* YNi₅B₂ [Immm, #71], neutral B vacancy, calculated in a cell of 32 atoms: r²SCAN mean radial displacement of the defect's first coordination shell (positive outward) 0.013 Å, largest displacement of a host atom 0.139 Å
* Ta₄Co₅Sb₅ [I4̄, #82], neutral Co vacancy (7-fold site), calculated in a cell of 28 atoms: r²SCAN mean radial displacement of the defect's first coordination shell (positive outward) -0.056 Å, largest displacement of a host atom 0.100 Å
* HfTi3C2 [P-3m1], neutral Hf vacancy, 36-atom cell: r²SCAN mean radial displacement of the defect's first coordination shell (positive outward) 0.068 Å, largest displacement of a host atom 0.093 Å
* Pd₂Au₃In₃ [P31m, #157], neutral Pd-on-In antisite defect, calculated in a cell of 24 atoms: r²SCAN mean radial displacement of the defect's first coordination shell (positive outward) -0.050 Å, largest displacement of a host atom 0.170 Å
* Sr₂Pt₃GaSi₄ [P4̄m2, #115], neutral Si vacancy (site 3 of 3), calculated in a cell of 30 atoms: r²SCAN mean radial displacement of the defect's first coordination shell (positive outward) -0.072 Å, largest displacement of a host atom 0.454 Å
* WMo₂SnS₈ [P3m1, #156], neutral Mo vacancy (site 2 of 2), calculated in a cell of 36 atoms: rVV10 mean radial displacement of the defect's first coordination shell (positive outward) 0.053 Å, largest displacement of a host atom 0.348 Å
* Mg6Ag5Sn [C2/m], neutral Mg vacancy (14-fold site), 24-atom cell: r²SCAN (remark: doubtful: the result may have an error that comes from the set-up or the analysis) mean radial displacement of the defect's first coordination shell (positive outward) -0.103 Å
* La₂Ir₂Ni [C2/m, #12], neutral Ir vacancy, calculated in a cell of 30 atoms: r²SCAN mean radial displacement of the defect's first coordination shell (positive outward) -0.004 Å, largest displacement of a host atom 0.103 Å
* Zn₆S₅Te [R3, #146], neutral Zn vacancy (site 2 of 4), calculated in a cell of 24 atoms: r²SCAN mean radial displacement of the defect's first coordination shell (positive outward) -0.101 Å, largest displacement of a host atom 0.381 Å
* In₃AlSb₄ [P1̄, #2], neutral Sb vacancy (next to 2 Al and 4 In), calculated in a cell of 32 atoms: r²SCAN mean radial displacement of the defect's first coordination shell (positive outward) 0.227 Å, largest displacement of a host atom 0.318 Å
* InAl₃N₄ [Pm, #6], neutral N vacancy (site 6 of 8), calculated in a cell of 32 atoms: r²SCAN mean radial displacement of the defect's first coordination shell (positive outward) -0.028 Å, largest displacement of a host atom 0.290 Å
* ScAl₂B₃N₆ [Cm, #8], neutral B vacancy (site 2 of 3), calculated in a cell of 36 atoms: r²SCAN mean radial displacement of the defect's first coordination shell (positive outward) 0.328 Å, largest displacement of a host atom 0.889 Å
* AlB₅P₄As₂ [P3m1, #156], neutral As vacancy (3-fold site), calculated in a cell of 36 atoms: r²SCAN mean radial displacement of the defect's first coordination shell (positive outward) 0.053 Å, largest displacement of a host atom 2.667 Å
* Sc₃RhIn₃Sn₂ [P31m, #157], neutral Rh-on-In antisite defect, calculated in a cell of 27 atoms: r²SCAN mean radial displacement of the defect's first coordination shell (positive outward) -0.093 Å, largest displacement of a host atom 0.217 Å
* PdTeSe [P2₁/m, #11], neutral Se vacancy, calculated in a cell of 48 atoms: GGA-PBEsol mean radial displacement of the defect's first coordination shell (positive outward) 0.030 Å, largest displacement of a host atom 0.117 Å
* Ta4Nb2C3 [P31m], neutral Ta-on-Nb antisite, 27-atom cell: r²SCAN mean radial displacement of the defect's first coordination shell (positive outward) -0.010 Å, largest displacement of a host atom 0.010 Å
* NaLi2Sb [Fm-3m], neutral Na-on-Li antisite, 32-atom cell: r²SCAN mean radial displacement of the defect's first coordination shell (positive outward) 0.062 Å, largest displacement of a host atom 0.069 Å
* Hf3VC2As2 [P3m1], neutral As vacancy (next to 6 Hf), 32-atom cell: r²SCAN mean radial displacement of the defect's first coordination shell (positive outward) -0.006 Å, largest displacement of a host atom 0.056 Å
* Zr₂PdNi₃In₂ [P4̄m2, #115], neutral Ni vacancy (site 3 of 3), calculated in a cell of 32 atoms: r²SCAN mean radial displacement of the defect's first coordination shell (positive outward) -0.010 Å, largest displacement of a host atom 0.028 Å
* In₄Ga₂P₃As₃ [Pm, #6], neutral In vacancy (site 3 of 4), calculated in a cell of 24 atoms: r²SCAN mean radial displacement of the defect's first coordination shell (positive outward) -0.279 Å, largest displacement of a host atom 0.474 Å
* Nb₂W₂MoC₅ [P3m1, #156], neutral W vacancy (site 1 of 2), calculated in a cell of 40 atoms: r²SCAN mean radial displacement of the defect's first coordination shell (positive outward) 0.110 Å, largest displacement of a host atom 0.124 Å
* Nb₆WC₂N₅ [P1, #1], neutral N vacancy (site 5 of 5), calculated in a cell of 28 atoms: r²SCAN mean radial displacement of the defect's first coordination shell (positive outward) 0.021 Å, largest displacement of a host atom 0.030 Å
* Ga₂Al₂PAs₃ [Cm, #8], neutral As vacancy (site 4 of 4), calculated in a cell of 32 atoms: r²SCAN mean radial displacement of the defect's first coordination shell (positive outward) -0.182 Å, largest displacement of a host atom 0.644 Å
* plutonium(III) oxysulfide (Pu₂O₂S) [P3̄m1, #164], neutral Pu vacancy, calculated in a cell of 30 atoms: GGA-PBEsol mean radial displacement of the defect's first coordination shell (positive outward) 0.227 Å, largest displacement of a host atom 0.269 Å